Calculations on Pt2ThSe4 (space group #65) with r2SCAN+rVV10 yield a cell volume per atom of 24.5 Å³ per atom.